{"formula": "zinc-blende InP", "sg": "F-43m", "case": "P on In's site next to P on In's site, charge 0, C1 symmetry, local vibrational mode: the highest of 15 found about its light atoms", "xc": "r²SCAN", "remark": "further local modes may be missing", "vibrational frequency in the harmonic approximation [cm⁻¹]": 436, "harmonic vibrational frequency (64-site supercell, single k-point) [cm⁻¹]": 434}
{"formula": "hexagonal GaN", "case": "Mg incorporated on the Ga sublattice complexed with Fe incorporated on the Ga sublattice (MgGa–FeGa), charge 0, Cs symmetry, local vibrational mode: the 2nd highest of 3, in a phonon gap", "xc": "r²SCAN", "remark": "its lab check passed, but had no case like this", "vibrational frequency in the harmonic approximation [cm⁻¹]": 371, "harmonic mode frequency ω (defect Mg as ²⁶Mg instead of ²⁴Mg) [cm⁻¹]": 365}
{"formula": "α-SnO", "sg": "P4/nmm, No. 129", "case": "H in an interstitial position complexed with Na incorporated on the Sn sublattice (H_i–Na_Sn), charge 0, C1 symmetry, local vibrational mode: the highest of 3, mainly a stretch of O-H", "xc": "HSE06 at r2SCAN's lattice", "vibrational frequency in the harmonic approximation [cm⁻¹]": 3492}
{"formula": "rutile GeO2", "sg": "P42/mnm", "case": "F on O's site next to N on O's site, charge 0, C2v symmetry, local vibrational mode: the 2nd highest of 2", "xc": "HSE06 at r2SCAN's lattice", "remark": "its lab check passed, but had no case like this; may lie within the host's longitudinal optical band", "vibrational frequency in the harmonic approximation [cm⁻¹]": 906}